Simulation summary

Ga$_2$Sc$_3$AlB$_2$N$_8$ in C2 by DFT-PBE (remark: doubtful: the cell and its end members may not have kept one structure) → enthalpy of mixing ΔH$_{mix}$ from the Aem2 end members GaAl$_2$BN$_4$ and GaSc$_2$BN$_4$ 102.3 meV per atom